Calculated properties

We ran PBEsol on HSE06 geometries on an Ag-on-Ti substitution (Ag_Ti) in rutile titanium(IV) oxide [P42/mnm, No. 136] (charge 0, spin 1/2, about D2h symmetry, nucleus: Ag with 6 O at 2.00 to 2.09 Å, part of the defect and with the most spin) (remark: transition-metal guests' couplings missed their lab check; this charge is never the stable one; the orbital term is left out, and may be large) and found that its b(¹⁰⁷Ag) (A∥ = a + 2b) is -23.2 MHz.